Calculated properties

* La6MoO12 [R-3]: r²SCAN+rVV10 shear modulus 54 GPa, Young's modulus 144 GPa
* Ti2V3C4 [C2/m]: r²SCAN calculated band gap 0.0 eV
* USn2 [Cmmm]: r²SCAN shear modulus 41 GPa, Young's modulus 102 GPa
* EuMoO4 (001) [I41/a]: r²SCAN+U+rVV10 surface energy 0.8 J/m2
* Sr2MnGe2OS6 [P-421m]: r²SCAN largest atomic moment 4.18 μB, magnetisation 0.00 T, lead of parallel spins over the best other order -12 meV per magnetic atom
* Tb2PtZn [P21/m], (100) surface: r²SCAN surface energy 1.2 J/m2
* InB3O6 [Ibam]: r²SCAN density 4.37 g/cm³, energy above competing phases 91 meV/atom, cohesive energy 6.13 eV/atom
* Ba3IrO5 [Immm]: r²SCAN density 7.57 g/cm³, energy above competing phases 21 meV/atom, cohesive energy 5.32 eV/atom, states at Fermi level 0.24 per eV per atom
* RbMn4O8 [C2/m]: r²SCAN volume 11 Å³/atom
* HfTiO4 [P-1]: DD-r²SCANH with spin-orbit coupling excess of the least direct gap over the band gap by DD-r2SCANH 0.12 eV
* ZnC2S2O6F6 [R-3]: r²SCAN+U, scaled to measurement energy of Mn²⁺'s emission from r2SCAN+U 1.97 eV
* spinel CdSc2S4: the study of doping limits (r²SCAN, against HSE06's band edges) n-type doping limit below the conduction-band bottom -0.62 eV, p-type doping limit above the valence-band top 0.24 eV
* BaNi2Al3 [P6/mmm]: r²SCAN density 5.09 g/cm³, energy above competing phases 218 meV/atom, cohesive energy 4.01 eV/atom, states at Fermi level 0.45 per eV per atom
* FeCuSb [P4/nmm]: r²SCAN elongation of the equilibrium shape 1, flatness of the equilibrium shape 2.016, share of the equilibrium shape on its main form of face 37 %, mean surface energy of the equilibrium shape 0.75 J/m², formation energy of a 5 nm particle 0.148 eV per atom, sphericity of the equilibrium shape 0.88
* Hf8C3N5 [I4/mmm]: r²SCAN bulk modulus 269 GPa
* HfTi5C4 [C2/m], He interstitial: r²SCAN binding energy of one added He atom -2.22 eV, volume that one added He atom takes up 3.7 Å³, change of the cell's net moment with one He atom added 0.00 μB
* YPt8P2 (20-1) [C2/m], slab: large: RPBE adsorption energy of S by RPBE -1.224 eV
* CrB-type TaB: r²SCAN density 14.19 g/cm³, energy above competing phases -69 meV/atom, cohesive energy 7.91 eV/atom, states at Fermi level 0.20 per eV per atom [measured: density 14.29 g/cm³ (orthorhombic, theoretical density)]
* La8RuV7O32 [P1]: HSE06 volume 14 Å³/atom
* Cd2Ge2Sb3P [C2]: r²SCAN+rVV10 magnetic moment 0.0 μB/atom
* Al4C2SeS [P21]: derived from HSE06, and from the study of doping limits (r²SCAN, against HSE06's band edges) span between the two doping limits 2.21 eV
* K2PdC2 (10-10) [P-3m1]: r²SCAN+rVV10 ionization potential 2.3 eV
* TiSnSe3 [Pnma]: HSE06+D3 volume 23 Å³/atom
* LaCu2Sb2 [P4/nmm]: r²SCAN+rVV10 magnetic moment 0.0 μB/atom